DFT results

Crystal	Symmetry	Case	Theory	Remark	Result
gas-phase dissociative electron attachment e⁻ + BMe2Br → BMeBr⁻ + CH3	-	-	B2GP-PLYP-D3(BJ)//ωB97X-D3(BJ)	not checked against measurements	E$_{th}$ (thermochemical, 0 K) 3.69 eV
Si$_{2}$ON$_{2}$ (disilicon dinitride oxide)	Cmc2$_{1}$	P substitutional on O	DD-RSH-CAM	-	nearest-neighbour P–Si distance, charge state 0 2.16 Å; Δr(P) from the lattice site, q = 0 0.95 Å; nearest-neighbour P–Si distance, charge state -1 2.10 Å; Δr(P) from the lattice site, q = -1 0.99 Å
beta-gallium oxide	C2/m	O vacancy paired with a Mg substitutional on Ga, charge -1, on the O site with 3 Ga at 1.84 to 1.94 Å and the Ga site with 6 O at 1.94 to 2.07 Å, atom: Ga with 3 O at 1.88 to 1.94 Å and 1 Ga at 2.50 Å, 1.6 Å from the defect	r²SCAN	the vacancy's electrons may be shared out unevenly	Ga Bader charge q (ground state) 1.29 e; change in Ga Bader charge relative to the perfect crystal -0.62 e
reaction YCl$_{3}$(g) + e⁻ → YCl$_{2}$⁻(g) + Cl(g)	-	-	ωB97M-V//ωB97X-D3(BJ)	not checked against measurements	E$_{th}$ (thermochemical, 0 K) 3.76 eV
polar dissociation of an isolated FeI(CO)$_{3}$ molecule to FeI(CO)$_{2}$⁻ and CO⁺ by electron impact	-	-	ωB97M-V//ωB97X-D3(BJ)	not checked against measurements; the double hybrid and the other functionals disagree; a ground state's spin is unsure; spin-contaminated	E$_{th}$ (thermochemical, 0 K) 12.87 eV
one Ir atom on free-standing monolayer h-BN with a four-atom hole (one B and its three neighbours)	-	where it lands, in a periodic sheet of 68 atoms	r2SCAN+rVV10	-	highest occupied eigenvalue aligned to the electrostatic vacuum potential on the atom's side -5.19 eV; absolute LUMO level on the vacuum scale, atom side -4.18 eV
a free-standing (-111) film of 5 cation layers cut from monoclinic (P21/c) ZrO2	-	at +3% biaxial strain, bare	one-shot HSE06 on r2SCAN+rVV10 orbitals and geometries	not checked against measurements; the k-mesh can miss a band edge	electron affinity (EA) based on the bulk conduction band edge, averaged over the top and bottom surfaces 2.29 eV
rutile TiO$_{2}$ with 1 Ti replaced by Ge in a supercell of 8 formula units	-	film orientation: (110), biaxial strain: +2%, space group: Cm, No. 8	LDA	not checked against measurements; for one orientation of the dopants	deformation energy vs. the unstressed lattice 39.8 meV per formula unit; mean in-plane stress σ$_{∥}$ (tension positive) 9.3 GPa
the first intermediate in the aqueous cleavage of the Si-N bond of Si(OSiH3)(NH2)2-NHSiH3 (a cluster model of silicon oxynitride) by HF with H3O⁺	-	3 further explicit waters, etchant at 1 mol/L, its parts already together, associative path; at this point: adduct	B3LYP-D4/C-PCM	-	length of the Si–N bond to the leaving group 1.724 Å; new-bond length d(Si–F) 1.738 Å; angle θ between the newly formed bond and the bond to the leaving group (LG) 90 degrees
alpha-cristobalite SiO$_{2}$ (101) surface, single silanol coverage 4.9 /nm²	-	reaction O-AlCl2* + H2O + H2O → O-AlCl(OH)* + HCl + H2O (co-reactant's ligand exchange; following O-H* + AlCl3 → O-AlCl2* + HCl; the grafted Al is bonded to one O and one OH of the surface), 1.63 nm² simulation cell	HSE06-D3(BJ)//r2SCAN+rVV10	r2SCAN+rVV10 missed its lab check on barriers; a lower path may exist; the saddle covers only part of the step	activation barrier relative to the adsorbed state 1.48 eV; apparent barrier referenced to separated reactants -0.15 eV; reverse activation barrier measured from the adsorbed final state 0.48 eV; overall reaction barrier, maximum energy rise from any state to a subsequent state, including product desorption 1.82 eV
gaseous RuMeF2	-	name: difluoro(methyl)ruthenium	ωB97X-D3(BJ)	-	Hirshfeld charge on Ru 0.68 e; charge on the methyl ligand from Hirshfeld population analysis -0.06 e; Hirshfeld partial charge on each fluorine atom -0.31 e; Hirshfeld ρ$_{s}$(Ru) 2.62; Hirshfeld spin population on the methyl ligand 0.01; Hirshfeld spin on each F 0.18
bare Rh(111)	-	surface Rh atom (bonded to H and 9 Rh, and to B of the adsorbate; 0.1 Å above the adsorbate-free surface's top heavy atom; one of 2 alike) beside reacted B2H6 (split into B2H5 (on Rh) and H (on Rh)), coverage 1.01 per nm²	r2SCAN on r2SCAN+rVV10 geometries	other products may be lower	ground-state q$_{Bader}$(Rh) -0.01 e; Bader atomic charge q(Rh) in the core-hole final state, hole charge counted -0.13 e